| formula | symmetry | system | theory | remark | defect formation energy [eV] |
|---|---|---|---|---|---|
| Hf2Ti3Al2C3 | #166 | neutral carbon vacancy defect (next to 6 Ti), 40-atom cell, from the pure elements | r2SCAN | - | 3.40 |
| W3Si5C8 | Pm | neutral C vacancy (site 6 of 8), 64-atom cell, from the pure elements | PBEsol | - | 2.21 |
| LaHfP2 | #166 | neutral lanthanum vacancy defect, 28-atom cell, from the pure elements | PET-OMat-S (machine-learned potential) | - | 3.70 |
| ScPbIO6 | #149 | neutral copper interstitial, 27-atom cell, from the pure elements | WC | doubtful: it includes the strain energy of another functional's geometry | -0.03 |
| Zr4AlN2 | #63 | neutral zirconium vacancy defect (3-fold site), 28-atom cell, from the pure elements | MS-PBEl | doubtful: it includes the strain energy of another functional's geometry | 2.53 |
| In6GaAs2Sb5 | #8 | neutral arsenic vacancy defect (next to 3 Ga and 1 In), 42-atom cell, from the pure elements | PET-OMAD-S+D3(BJ) (machine-learned potential) | - | 1.73 |
| YRu2GeP | #107 | neutral ruthenium vacancy defect, 25-atom cell, from the pure elements | r2SCAN | - | 1.76 |
| Hf2V3Pt | #166 | neutral platinum-on-vanadium antisite, 24-atom cell, from the pure elements | PBEsol | - | -1.32 |
| Sc2Bi2Sb2Te9 | - | neutral antimony-on-scandium antisite (site 1 of 2) in a sheet, 30-atom cell, from the pure elements | r2SCAN | - | 3.33 |
| CaHfO3 (calcium hafnium oxide) | #74 | neutral oxygen vacancy defect (3-fold site), 30-atom cell, from the pure elements | HSE06 | doubtful: it includes the strain energy of another functional's geometry | 6.95 |
| TiNi3Si4 | #6 | neutral titanium vacancy defect, 32-atom cell, from the pure elements | AM05 | doubtful: it includes the strain energy of another functional's geometry | 2.53 |
| LiZrRhSn | #216 | neutral rhodium vacancy defect, 32-atom cell, from the pure elements | SOGGA11 | doubtful: it includes the strain energy of another functional's geometry | 3.60 |
| Ga4PAsSb2 | Amm2 | neutral Ga vacancy (next to 1 As, 1 P and 2 Sb), 32-atom cell, from the pure elements | optPBE-vdW | doubtful: it includes the strain energy of another functional's geometry | 1.72 |
| Pb2Cd2S3Te | Pm | neutral Te-on-S antisite (site 2 of 3), 32-atom cell, from the pure elements | LDA | doubtful: it includes the strain energy of another functional's geometry | 0.51 |
| Ti2AlN | #160 | neutral native aluminum interstitial, 28-atom cell, from the pure elements | r2SCAN | doubtful: the cell, or its vacuum, may be too small for this result | 1.72 |
| ordered In0.625Ga0.375Te | #139 | neutral gallium vacancy defect (site 2 of 2), 32-atom cell, from the pure elements | LDA | doubtful: it includes the strain energy of another functional's geometry | 0.45 |
| Nb13Rh3 | #38 | neutral rhodium-on-niobium antisite (site 1 of 7), 32-atom cell, Nb-rich | HSE06 | doubtful: it includes the strain energy of another functional's geometry | 0.66 |
| Zr2MnZn | #123 | neutral zinc vacancy defect, 32-atom cell, from the pure elements | BLYP | doubtful: it includes the strain energy of another functional's geometry | 0.79 |
| Zr4SnSe5Te5 | P3m1 | neutral Se vacancy (site 2 of 5), 45-atom cell, from the pure elements | HSE06+D3(BJ) | doubtful: it includes the strain energy of another functional's geometry | 3.81 |
| Cd4Hg2S5Te | #21 | neutral cadmium vacancy defect, 24-atom cell, from the pure elements | mBEEF | doubtful: it includes the strain energy of another functional's geometry | 3.64 |
| BaPbOsO6 | P312 | neutral Xe interstitial, 27-atom cell, from the pure elements | r2SCAN | - | 1.62 |
| In5GaSe6 | #156 | neutral gallium-on-indium antisite (site 4 of 5), 36-atom cell, from the pure elements | HSE06+D3(BJ) | doubtful: it includes the strain energy of another functional's geometry | -0.02 |
| Fe6Al2B | #189 | neutral aluminum-on-iron antisite (13-fold site), 27-atom cell, from the pure elements | PBEsol | - | 0.07 |
| TiV2Mn | #71 | neutral titanium-on-vanadium antisite, 36-atom cell, from the pure elements | r2SCAN | - | 0.23 |